Computed values

- As$_2$Cu$_4$Y (P4$_2$/mnm, no. 136): PET-OMAD-S (machine-learned potential) VRH shear modulus G 42.84 GPa, Hill-averaged Young's modulus 114.0 GPa, elastic constant C$_{11}$ 166.2 GPa, elastic constant C$_{12}$ 94.21 GPa, elastic constant C$_{13}$ 70.71 GPa, elastic constant C$_{33}$ 204.1 GPa
- Cu$_2$La$_5$Ni$_5$ (C2/m, no. 12): HISS near-Fermi-level density of states (DOS, window half-width ≈ 0.4 eV) 0.494 states/eV per atom
- AgCu$_3$P$_4$Sr$_2$ (C222, no. 21), Ni substituting for Cu (5-fold site), 1 in 9: BEEF-vdW energy of substitution -0.8 eV
- AuKO$_2$Rb$_4$Te (P4/mmm, no. 123): HSE formation energy from the elements -1.0 eV/atom
- Cl$_5$Cs$_2$Ni (I4mm, no. 107): GGA-PBEsol min. optical phonon freq. at Γ (imag. as negative) 40.25 cm^-1
- zirconium sulfocarbide MAX phase (P6$_3$/mmc, no. 194): PET-MAD-S 1.6 (machine-learned potential) formation energy from the elements -1.6 eV/atom
- Cr$_2$O$_4$Ti (Fddd, no. 70), neutral vacancy on the Cr sublattice, 28-atom cell: HSE mean outward relaxation of the nearest neighbours around the defect 0.164 Å, maximum host-atom displacement 0.621 Å
- PdSi$_3$Sr (I4mm, no. 107): PET-OMAD-S (machine-learned potential) bulk modulus B$_0$ 90 GPa
- C$_5$NZr$_8$ (Immm, no. 71): MS1 computed band-gap energy 0.0 eV
- antifluorite dilithium sulfide(110) surface, 4.0 Å film: LDA (VWN) computed band-gap energy 3.4 eV
- YCuIn5 (P4/mmm), neutral In-on-Cu antisite, 28-atom cell: r²SCAN near-Fermi-level density of states (DOS, window half-width ≈ 0.4 eV) 0.356 states/eV per atom
- ordered TiPdIn$_{0.5}$Ga$_{0.5}$ (P-6m2, no. 187): r2SCAN+SOC near-Fermi-level density of states (DOS, window half-width ≈ 0.4 eV) 0.696 states/eV per atom
- O$_3$PbRu (P2$_1$/m, no. 11): HSE06+D3 computed band-gap energy 1.1 eV
- Ca$_2$Fe$_2$Ge$_2$N(010) surface (C2/m, no. 12), 3.9 Å film: WC near-Fermi-level density of states (DOS, window half-width ≈ 0.2 eV) 0.603 states/eV per atom
- IrLaO$_4$(001) surface (P2$_1$/c, no. 14), 11.1 Å film: BEEF-vdW work function Φ 4.5 eV
- C$_4$NbTa$_2$V (I-4m2, no. 119), neutral vacancy on the C sublattice (next to 1 Nb, 3 Ta and 2 V), 32-atom cell, from the pure elements: HSE (remark: doubtful: it includes the strain energy of another functional's geometry) formation energy 0.0 eV